crystal	symmetry	functional	result
C16H9ClF3N3O2	Pc, #7	r²SCAN+rVV10	electron effective mass along c 7.1 m_e; electron effective mass along the b axis 9.6 m_e
ZnGa2Se2S2	P1, #1	r²SCAN	me* (17° from [01−1]) 0.20 m_e; effective mass mn* for electrons 3° away from the a axis 0.21 m_e; electron effective mass in a direction tilted 22 degrees from the perpendicular to the ab plane 0.26 m_e
Li4FeSnO6	C2	r²SCAN+U	electron mass 19° off the c-axis 3.6 m_e; electron effective mass along the b axis 3.7 m_e; me* (19° from a*) 6.4 m_e
C18H18N4O8S2Zn	P-1, #2	r²SCAN+rVV10	me* (11° from [1−10]) 11 m_e; me* (16° from [110]) 30 m_e
GeS2F12	Pnnm, #58	r²SCAN+rVV10	electron effective mass along c 2.0 m_e; electron effective mass along the b axis 2.4 m_e; me* along a 40 m_e
K3Ca2H7	I4/mmm, #139	r²SCAN	electron effective mass in the ab plane 0.57 m_e
LiPuO2(PO4)	P-1, #2	r²SCAN	conduction-band effective mass at 5° to the b direction 7.5 m_e; me* (12° from [101]) 40 m_e
GaSbS3	Pnma, #62	r²SCAN+rVV10	me* along a 0.60 m_e; electron effective mass along the b axis 0.65 m_e; electron effective mass along c 1.1 m_e